Formula & Symmetry & Case & Theory & Remark & ⁷⁵As principal hyperfine coupling constant of smallest magnitude [MHz] & Principal HFCC A(⁷⁵As), intermediate in magnitude [MHz] & Principal HFCC A(⁷⁵As), greatest in magnitude [MHz] \\
\hline
zinc-blende gallium arsenide & F$\bar{4}$3m & Ga-Zn pair (Ga$_\text{As}$–Zn$_\text{Ga}$), charge 0, spin 1/2, about Cs symmetry, nucleus: As with 4 Ga at 2.45 to 2.46 Å, 4.02 Å from the atom with the most spin, mean of 2 alike & hybrid DFT (HSE06) & probably depends on the cell's size; the isotropic part lacks core polarization; in a test radical the isotropic part was over 25% off the all-electron value & 5.12 & 7.40 & 78.6 \\
wurtzite gallium nitride & P6$_3$mc & As-Fe pair (As$_\text{N}$–Fe$_\text{Ga}$), charge -1, spin 2, about C1 symmetry, nucleus: As with 3 Ga at 2.26 Å and 1 Fe at 2.31 Å, part of the defect, 2.31 Å from the atom with the most spin & hybrid DFT (HSE06) & the isotropic part lacks core polarization; in a test radical the isotropic part was over 25% off the all-electron value & 69.5 & 69.8 & 76.9 \\